Calculations on the aqueous conversion of [Cu(C10H8N2)(H2O)4]²⁺ (octahedral, doublet, ligand bound by 2 ring N) to [Cu(C10H8N2)(H2O)2]²⁺ (square planar, doublet, ligand bound by 2 ring N) (balanced by liquid water; ligand, in any protonation state: 2,2′-bipyridine) with ωB97M-V/SMD//B3LYP-D4 with no outer waters (remark: not checked against measurements) yield a change in standard Gibbs free energy at 25 °C of 20.7 kJ/mol.
Calculations on the C-for-Si substitution in the near-interface region of the Al2O3/4H-SiC(0001) stack (0.6 Å from the Al2O3/4H-SiC(000-1) interface (C face, interface 2), on the SiC side, site bonded to 4 C) with TASK (remark: one site in one model; includes a wider rearrangement of the stack; not converged with the cell's size; the same calculation in HSE06 missed its lab check) yield an effective Hubbard correlation energy U of the defect at charge -1 of 2.16 eV.